Simulation summary

With HSE06 + SOC, we obtain for electrons in pectolite (NaCa₂Si₃O₈(OH)) a Seebeck coefficient at 600 K (doping 1e+18 per cm³) of -487 μV/K, a Seebeck coefficient at 600 K (doping 1e+19 per cm³) of -292 μV/K and a Seebeck coefficient at 600 K (doping 1e+20 per cm³) of -119 μV/K.

Calculations on NaSr₃RuO₆ in R3̄c with r2SCAN yield a rms displacement at 298 K (O, c) of 0.079 Å and a rms displacement at 298 K (O, perpendicular to c) of 0.084 Å.

Calculations on D019 ZrNi₃ in P6₃/mmc with r2SCAN yield a plasma energy of 2.4 eV, a root mean square Fermi speed of 0.23 ×10⁶ m/s, a coupling weighted logarithmic mean phonon energy of 18 meV, a coupling weighted root mean square phonon energy of 23 meV, a lambda times mean square phonon energy of 77 meV² and a phonon energy below which half of lambda lies of 22 meV.

With r²SCAN+U and HSE06, we obtain for FeCr₂SeS₃ in Cm a largest longitudinal e of 0.09 C/m², a largest longitudinal d of 1.7 pC/N, a largest shear d of 5.3 pC/N, a size of hydrostatic d of 0.5 pC/N, a largest longitudinal g of 13.2 mV m/N and a largest thickness coupling k2 of 0.1 %.

Calculations on electrons in Ca2HfZrN4 in P2/m with r²SCAN + SOC (remark: The undoped crystal's own electrons and holes change the coefficient by 10 μV/K or more up to 10¹⁸ per cm³ at 900 K, and the second set's often at heavier doping and lower temperature too. Those values hang on the gap, and on giving electrons and holes the same relaxation time. r2SCAN usually makes a gap too narrow. HSE06 gives these bands a gap of 1.37 eV) yield a Seebeck coefficient at 300 K (doping 1e+18 per cm³) of -467 μV/K, a Seebeck coefficient at 300 K (doping 1e+19 per cm³) of -275 μV/K, a Seebeck coefficient at 300 K (doping 1e+20 per cm³) of -109 μV/K and a Seebeck coefficient at 300 K (doping 1e+21 per cm³) of -28 μV/K.

Calculations on holes in Na₂HPO₃ in P2₁/c with HSE06 + SOC (remark: The holes are so heavy that they may hop rather than move in bands, which the calculation assumes) yield a Seebeck coefficient at 600 K (doping 1e+18 per cm³) of 821 μV/K, a Seebeck coefficient at 600 K (doping 1e+19 per cm³) of 623 μV/K, a Seebeck coefficient at 600 K (doping 1e+20 per cm³) of 425 μV/K and a Seebeck coefficient at 600 K (doping 1e+21 per cm³) of 231 μV/K.

Calculations on Ag₂MnGeS₄ in I4̄ (at 300 K) with r2SCAN yield a cubic forces at classical thermal displacements percent of harmonic of 23, a four phonon percent of heat carrying phonons scattering of 31 and a tunnelling percent of conductivity of 21.

With r2SCAN, we obtain for ordered In₀.₂₅Ga₀.₇₅N in P4̄3m a mean longitudinal polar phonon of 84 meV.